DFT results

DFT-PBEsol run on Na2UO4 (space group Pbam), +4.5% shear, axes [100] and [010] finished: frequency of the lowest Γ-point optical mode (negative values denote imaginary frequencies) = 55.63 cm-1, average high-frequency dielectric constant = 3.837, n_avg (long-wavelength limit, mean over directions) = 1.959
DFT-r2SCAN run on ordered Ca2PCl0.5I0.5 (space group R-3m) finished: formation energy per atom = -1.80 eV per atom
DFT-PBEsol run on VPd5Te (space group P4/mmm) finished: DOS within ~0.4 eV of EF = 0.895 states/eV per atom, maximum local spin moment = 1.560 μB
PET-OMAD-S (machine-learned potential) run on SiO2 (space group Ia-3d), +1.5% biaxial strain in the (111) plane, other dimensions held finished: strain energy per atom = 4.754 meV/atom, mean in-plane stress σ∥ (positive = tensile) = 2.884 GPa